compound, space group, theory, remark, ΔHf [eV/atom], experiment
Ti3W3Al2C4, P-3m1, GGA-PBE, -, -0.38, -
Fe2CoNi, P4/mmm, GGA-PBEsol, -, 0.03, -
In2CS, "R3m, No. 160", PET-OMAD-S (machine-learned potential), -, 0.26, -
Ta2W3Ge2Si8, "Fmm2, No. 42", r²SCAN, -, -0.25, -
PbSiCTe, "R3m, No. 160", PET-OMat-S (machine-learned potential), doubtful: it includes the strain energy of another functional's geometry, 0.58, -
NaAgF2, "Pm, No. 6", DFT-LDA, doubtful: it includes the strain energy of another functional's geometry, -1.91, -
WVN2, "P-3m1, No. 164", GGA-PBE, -, -0.67, -
Gd3InN, "Pm-3m, No. 221", PET-OMat-S (machine-learned potential), -, -0.99, -
SnHf2O6, "C222, No. 21", GGA-PBE, doubtful: it includes the strain energy of another functional's geometry, -2.64, -
MgCrO4, "Cmcm, No. 63", r²SCAN, doubtful: it includes the strain energy of another functional's geometry, -2.22, "MgCrO4 (phase not stated): formation enthalpy = -321.1 kcal/mol, or -2.321 eV/atom (298 K)"
ZrTi, "P-3m1, No. 164", GGA-PBE, doubtful: it includes the strain energy of another functional's geometry, 0.07, -
SiAs2O7, "P6_3/m, No. 176", PBE+D2, doubtful: it includes the strain energy of another functional's geometry, -1.46, -